Computed values

With r²SCAN, we obtain for Mo$_{4}$Ta(301) surface (No. 87) a specific surface energy of 3.3 J m⁻².
With r²SCAN, we obtain for the (11-20) surface of Ba3Ir(CN)3 (P63/m) a specific surface energy of 0.5 J m⁻².
With r²SCAN+U, we obtain for the (010) surface of CrNb(P2O7)2 (P1) (remark: may be polar) a specific surface energy of 1.0 J m⁻².
With r²SCAN, we obtain for the (110) surface of Ga8SbP7 (F-43m) a specific surface energy of 0.8 J m⁻².